Within LDA, Sr2PdZn (R3m) is found to have a formation enthalpy of -0.45 eV atom⁻¹. As1 Mg2 Pt3 (R-3m) was studied in MS-PBEl, where its formation enthalpy equals -0.69 eV atom⁻¹. Within PET-OMat-S (machine-learned potential), MnAlSn (Pnma) is found to have a formation enthalpy of 0.08 eV atom⁻¹. Al1 Co2 La2 (Immm) was studied in MACE-MPA-0 (machine-learned potential) (remark: doubtful: it relaxed to a cell whose proportions differ from the given one's by over 8%), where its formation enthalpy equals -0.27 eV atom⁻¹.